Compound; System; Functional; Remark; ²H quadrupolar coupling constant (C_Q) [MHz]; EFG asymmetry parameter η
a-InGaZnO4 obtained at a quenching rate of 270 K ps⁻¹; "H atom (neighbours Ga at 1.65 Å (which has 4 O), In at 2.19 Å (4 O), In at 2.28 Å (5 O); nearest O at 2.46 and 2.53 Å) at an O vacancy holding two H (charge +2; as one H on metal and a hydroxyl; the missing O was bonded to 2 In, 1 Ga and 1 Zn; nearest metals Ga at 1.7 Å, Zn at 2.2 Å, In at 2.3 Å, In at 2.3 Å and In at 3.7 Å)"; HSE06 on r2SCAN geometries; "such values missed their lab check, which had only other elements; a learned potential made the glass"; 0.054; 0.23
amorphous In-Ga oxide (In:Ga = 1:5); "H atom (of a hydroxyl; nearest O at 0.973 and 2.00 Å; its O has Ga at 1.88 Å (which has 4 O), In at 2.14 Å (6 O)) at interstitial H (charge +1; as a hydroxyl; nearest metals Ga at 2.4 Å, Ga at 2.6 Å, In at 2.7 Å, Ga at 2.9 Å and Ga at 3.6 Å)"; r2SCAN; "such values missed their lab check, which had only other elements; a learned potential made the glass"; 0.269; 0.06
amorphous oxide with a metal composition of In:Ga:Zn = 3:1:1; "H atom (neighbours Zn at 1.62 Å (which has 3 O), In at 2.00 Å (5 O); nearest O at 2.52 and 2.53 Å) at an O vacancy holding one H (charge -1; as H on metal; the missing O was bonded to 2 In and 1 Zn; nearest metals Ga at 1.1 Å, Zn at 1.8 Å, Zn at 2.0 Å, In at 3.3 Å and Zn at 3.4 Å)"; LAK on r2SCAN geometries; "such values missed their lab check, which had only other elements; a learned potential made the glass; it may ionize in a larger cell; metals trap two of the electrons, and in HSE06 such forms are almost never as stable as charge +1"; 0.057; 0.40
amorphous oxide with a metal composition of In:Ga:Zn = 1:3:2; "H atom (neighbours Ga at 1.69 Å (which has 4 O), Zn at 1.85 Å (4 O), Zn at 1.87 Å (5 O); nearest O at 2.23 and 2.33 Å) at an O vacancy holding one H (charge -1; as H on metal; the missing O was bonded to 1 Ga and 3 Zn; nearest metals Ga at 1.6 Å, Zn at 1.6 Å, Ga at 2.0 Å, Ga at 3.2 Å and Ga at 3.3 Å)"; r2SCAN; "such values missed their lab check, which had only other elements; a learned potential made the glass; it may ionize in a larger cell; metals trap two of the electrons, and in HSE06 such forms are almost never as stable as charge +1"; -0.039; 0.57
amorphous In-Ga-Zn oxide (In:Ga:Zn = 1:1:2); "H atom (neighbours In at 1.79 Å (which has 3 O), Zn at 1.91 Å (3 O); nearest O at 2.91 and 2.93 Å) at an O vacancy holding two H (charge 0; as two H on metals; the missing O was bonded to 1 In, 1 Ga and 2 Zn; nearest metals In at 1.9 Å, Zn at 2.4 Å, Zn at 2.4 Å, Ga at 2.7 Å and Zn at 3.4 Å)"; LAK on r2SCAN geometries; "such values missed their lab check, which had only other elements; a learned potential made the glass; includes a lasting rearrangement of the glass"; 0.053; 0.41
non-crystalline Ga2O3; "H atom (of a hydroxyl; nearest O at 0.998 and 1.61 Å; its O has Ga at 1.89 Å (which has 4 O), Ga at 1.94 Å (5 O)) at an O vacancy holding two H (charge +2; as one H on metal and a hydroxyl; the missing O was bonded to 3 Ga; nearest metals Ga at 1.8 Å, Ga at 1.9 Å, Ga at 2.2 Å, Ga at 2.8 Å and Ga at 2.9 Å)"; r2SCAN; "such values missed their lab check, which had only other elements; a learned potential made the glass"; 0.196; 0.04
amorphous oxide with a metal composition of In:Ga:Zn = 5:1:6; "H atom (neighbours Zn at 1.58 Å (which has 3 O), In at 2.24 Å (3 O); nearest O at 2.40 and 2.73 Å) at an O vacancy holding one H (charge -1; as H on metal; the missing O was bonded to 2 In and 2 Zn; nearest metals Zn at 1.8 Å, In at 2.0 Å, Zn at 2.3 Å, In at 2.7 Å and In at 3.7 Å)"; HSE06 on r2SCAN geometries; "such values missed their lab check, which had only other elements; a learned potential made the glass; it may ionize in a larger cell; metals trap two of the electrons, and in HSE06 such forms are almost never as stable as charge +1"; 0.058; 0.30
amorphous oxide with a metal composition of In:Ga:Zn = 2:2:1; "H atom (neighbours In at 1.76 Å (which has 4 O), In at 2.02 Å (6 O); nearest O at 2.27 and 2.48 Å) at interstitial H (charge -1; as H on metal; nearest metals In at 1.8 Å, In at 2.0 Å, Ga at 2.8 Å, In at 3.1 Å and Zn at 3.2 Å)"; HSE06 on r2SCAN geometries; "such values missed their lab check, which had only other elements; a learned potential made the glass; usually not the lowest form at this charge"; 0.083; 0.07
amorphous oxide with a metal composition of In:Ga:Zn = 3:2:1; "H atom (of a hydroxyl; nearest O at 0.967 and 2.72 Å; its O has Ga at 1.91 Å (which has 5 O), In at 2.24 Å (6 O)) at an O vacancy holding two H (charge +2; as one H on metal and a hydroxyl; the missing O was bonded to 2 In and 1 Zn; nearest metals In at 1.9 Å, Zn at 2.3 Å, In at 2.6 Å, Ga at 2.9 Å and Ga at 3.3 Å)"; LAK on r2SCAN geometries; "such values missed their lab check, which had only other elements; a learned potential made the glass"; 0.301; 0.06
a-InZnO (In:Zn = 1:3); "H atom (of a hydroxyl; nearest O at 1.011 and 1.59 Å; its O has Zn at 1.97 Å (which has 5 O), In at 2.10 Å (6 O)) at interstitial H (charge +1; as a hydroxyl; nearest metals Zn at 2.3 Å, In at 2.5 Å, Zn at 2.7 Å, Zn at 2.7 Å and Zn at 2.8 Å)"; HSE06 on r2SCAN geometries; "such values missed their lab check, which had only other elements; a learned potential made the glass; includes a lasting rearrangement of the glass"; 0.168; 0.06
amorphous oxide with a metal composition of In:Ga:Zn = 4:2:3; "H atom (of a hydroxyl; nearest O at 0.997 and 1.74 Å; its O has In at 2.26 Å (which has 5 O), In at 2.27 Å (6 O), In at 2.31 Å (4 O)) at an O vacancy holding two H (charge +2; as one H on metal and a hydroxyl; the missing O was bonded to 3 In; nearest metals In at 2.0 Å, In at 2.2 Å, In at 2.2 Å, Ga at 3.0 Å and Zn at 3.1 Å)"; LAK on r2SCAN geometries; "such values missed their lab check, which had only other elements; a learned potential made the glass"; 0.199; 0.08
a-InGaO (In:Ga = 2:1); "H atom (neighbours In at 1.90 Å (which has 5 O), In at 2.18 Å (5 O), In at 2.43 Å (5 O); nearest O at 2.76 and 2.77 Å) at an O vacancy holding two H (charge +2; as one H on metal and a hydroxyl; the missing O was bonded to 4 In; nearest metals In at 2.1 Å, In at 2.2 Å, In at 2.3 Å, In at 2.6 Å and In at 3.6 Å)"; r2SCAN; "such values missed their lab check, which had only other elements; a learned potential made the glass"; 0.039; 0.40
a-GaZnO (Ga:Zn = 1:2); "H atom (neighbours Zn at 1.69 Å (which has 3 O), Zn at 1.72 Å (4 O); nearest O at 2.54 and 2.59 Å) at interstitial H (charge -1; as H on metal; nearest metals Zn at 1.7 Å, Zn at 1.7 Å, Zn at 2.6 Å, Ga at 2.6 Å and Zn at 3.4 Å)"; HSE06 on r2SCAN geometries; "such values missed their lab check, which had only other elements; a learned potential made the glass; usually not the lowest form at this charge"; -0.042; 0.65
amorphous In-Ga-Zn oxide (In:Ga:Zn = 4:1:1); "H atom (neighbours In at 1.87 Å (which has 5 O), In at 2.23 Å (5 O), In at 2.25 Å (4 O); nearest O at 2.52 and 2.59 Å) at an O vacancy holding one H (charge -1; as H on metal; the missing O was bonded to 4 In; nearest metals In at 1.8 Å, In at 2.0 Å, In at 2.6 Å, In at 2.8 Å and In at 3.4 Å)"; LAK on r2SCAN geometries; "such values missed their lab check, which had only other elements; a learned potential made the glass; it may ionize in a larger cell; metals trap two of the electrons, and in HSE06 such forms are almost never as stable as charge +1"; 0.030; 0.54
amorphous oxide with a metal composition of In:Ga:Zn = 2:1:1; "H atom (of a hydroxyl; nearest O at 0.967 and 2.56 Å; its O has In at 2.17 Å (which has 6 O), In at 2.25 Å (6 O), In at 2.29 Å (6 O)) at interstitial H (charge +1; as a hydroxyl; nearest metals In at 2.7 Å, In at 2.7 Å, In at 2.8 Å, In at 3.2 Å and Ga at 3.4 Å)"; r2SCAN; "such values missed their lab check, which had only other elements; a learned potential made the glass"; 0.299; 0.02
amorphous oxide with a metal composition of In:Ga:Zn = 10:1:1; "H atom (neighbours In at 1.84 Å (which has 5 O), In at 2.12 Å (5 O); nearest O at 2.61 and 2.63 Å) at interstitial H (charge -1; as H on metal; nearest metals In at 1.8 Å, In at 2.1 Å, In at 2.8 Å, In at 2.8 Å and In at 2.8 Å)"; LAK on r2SCAN geometries; "such values missed their lab check, which had only other elements; a learned potential made the glass; usually not the lowest form at this charge"; 0.040; 0.58
amorphous In-Ga oxide (In:Ga = 1:1); "H atom (neighbours Ga at 1.67 Å (which has 4 O), In at 2.13 Å (5 O); nearest O at 2.69 and 2.71 Å) at an O vacancy holding one H (charge +1; as H on metal; the missing O was bonded to 1 In and 2 Ga; nearest metals Ga at 1.8 Å, Ga at 2.2 Å, In at 2.5 Å, Ga at 2.8 Å and In at 3.6 Å)"; LAK on r2SCAN geometries; "such values missed their lab check, which had only other elements; a learned potential made the glass"; 0.077; 0.06
amorphous oxide with a metal composition of In:Ga:Zn = 5:1:3; "H atom (of a hydroxyl; nearest O at 1.010 and 1.67 Å; its O has Ga at 1.89 Å (which has 4 O), In at 2.16 Å (6 O)) at interstitial H (charge -1; as a hydroxyl; nearest metals Ga at 2.4 Å, Ga at 2.5 Å, In at 2.6 Å, Zn at 3.0 Å and In at 3.1 Å)"; r2SCAN; "such values missed their lab check, which had only other elements; a learned potential made the glass; it may ionize in a larger cell; metals trap two of the electrons, and in HSE06 such forms are almost never as stable as charge +1; includes a lasting rearrangement of the glass"; 0.170; 0.14
a-InZnO (In:Zn = 1:2); "H atom (of a hydroxyl; nearest O at 0.989 and 1.83 Å; its O has Zn at 1.99 Å (which has 4 O), Zn at 2.13 Å (4 O), In at 2.29 Å (6 O)) at interstitial H (charge +1; as a hydroxyl; nearest metals Zn at 2.5 Å, Zn at 2.5 Å, In at 2.7 Å, In at 2.9 Å and Zn at 3.1 Å)"; r2SCAN; "such values missed their lab check, which had only other elements; a learned potential made the glass; includes a lasting rearrangement of the glass"; 0.223; 0.04
amorphous oxide with a metal composition of In:Ga:Zn = 2:1:2; "H atom (neighbours Ga at 1.57 Å (which has 3 O); nearest O at 2.52 and 2.76 Å) at an O vacancy holding one H (charge +1; as H on metal; the missing O was bonded to 3 In and 1 Ga; nearest metals Ga at 1.8 Å, In at 2.4 Å, In at 2.5 Å, In at 2.5 Å and Ga at 3.6 Å)"; LAK on r2SCAN geometries; "such values missed their lab check, which had only other elements; a learned potential made the glass"; 0.076; 0.00
amorphous In-Ga-Zn oxide (In:Ga:Zn = 1:1:4); "H atom (neighbours Ga at 1.84 Å (which has 3 O), Ga at 1.87 Å (3 O), Zn at 2.01 Å (4 O); nearest O at 2.80 and 2.80 Å) at an O vacancy holding one H (charge +1; as H on metal; the missing O was bonded to 2 Ga and 1 Zn; nearest metals Zn at 1.9 Å, Ga at 1.9 Å, Ga at 1.9 Å, Ga at 3.2 Å and Ga at 3.4 Å)"; r2SCAN; "such values missed their lab check, which had only other elements; a learned potential made the glass"; -0.036; 0.79
a-InGaO (In:Ga = 3:1); "H atom (neighbours Ga at 1.67 Å (which has 3 O), In at 1.97 Å (5 O); nearest O at 2.71 and 2.73 Å) at an O vacancy holding one H (charge -1; as H on metal; the missing O was bonded to 2 In and 2 Ga; nearest metals Ga at 2.0 Å, In at 2.2 Å, In at 2.4 Å, Ga at 2.5 Å and Ga at 3.3 Å)"; LAK on r2SCAN geometries; "such values missed their lab check, which had only other elements; a learned potential made the glass; it may ionize in a larger cell; metals trap two of the electrons, and in HSE06 such forms are almost never as stable as charge +1; includes a lasting rearrangement of the glass"; 0.071; 0.26